First-principles data

| Formula | Case | Theory | Remark | Result |
|---|---|---|---|---|
| vacant O site with 2 N occupying 2 adjacent O sites, near the amorphous SiO2/amorphous InGaZnO4 interface | distance from interface 1 into the amorphous InGaZnO4: 1.3 Å | HSE | one site in one model | spin-only total magnetic moment of the supercell, charge state +4 2 μ_B; maximum Hirshfeld spin moment on a single atom (N), charge state +4 0.76 μ_B |
| near-interfacial H_i defect in the SiO2-on-4H-SiC(1-100) structure | 2.0 Å into the 4H-SiC from interface 1, bonded to 1 C + 1 Si at charge +1, bonded to 1 C at charge -1 | HSE | one site in one model | spin-only total magnetic moment of the supercell, charge state +1 0.00 μ_B; H–C bond length, the shortest bond of the H atom, in charge state +1 1.102 Å; IAO partial charge on H (charge state +1) 0.10 e |
| V_O–H complex near the a-Al2O3/a-InGaZn4O7 interface | distance from interface 2 into the amorphous Al2O3: 0.4 Å | HSE | one site in one model; the passivant doesn't stay bonded at the defect | spin-only total magnetic moment of the supercell, charge state +3 0.00 μ_B; H–O bond length, the shortest bond of the H atom, in charge state +3 0.968 Å; IAO partial charge on H (charge state +3) 0.39 e |
| an O vacancy with added H near the interface of amorphous HfO2 on amorphous In3GaZn2O8 | 2.0 Å into the amorphous HfO2 from interface 1 | HSE | one site in one model; the passivant doesn't stay bonded at the defect; its depth differs with its charge | spin-only total magnetic moment of the supercell, charge state +3 0.00 μ_B; H–O bond length, the shortest bond of the H atom, in charge state +3 0.973 Å; IAO partial charge on H (charge state +3) 0.36 e |
| substitutional Sn on an Ga site with added F near the amorphous Al2O3/amorphous InGaZnO4 interface | distance from interface 1 into the amorphous InGaZnO4: 0.6 Å | HSE | one site in one model | spin-only total magnetic moment of the supercell, charge state +2 0.00 μ_B |
| near-interfacial H_i defect in the a-HfO2/single-layer MoS2 heterostructure | 5.4 Å inside a-HfO2 from interface 2, coordinated by 1 O (q = +1) or 3 Hf (q = -1) | HSE06+D3(BJ) | one site in one model | spin-only total magnetic moment of the supercell, charge state -1 0.00 μ_B; H–Hf bond length, the shortest bond of the H atom, in charge state -1 1.932 Å; IAO partial charge on H (charge state -1) -0.26 e |
| an O vacancy near the interface of SiO2 on Si(001) (model 3) | 0.3 Å into the Si from interface 1, at a site bonded to 2 Si | HSE | one site in one model | spin-only total magnetic moment of the supercell, charge state 0 0.00 μ_B; R_min(Si-Si) across the vacancy (charge 0) 2.61 Å |
| Mg on Mo's site in free-standing monolayer 2H-MoS2 | - | HSE | the spin is unsure; may be a broken-symmetry spin state; such sites, shapes and spins missed their lab check | total spin magnetisation (q = 0) 0.0 μ_B; total spin magnetisation (q = -1) 1 μ_B |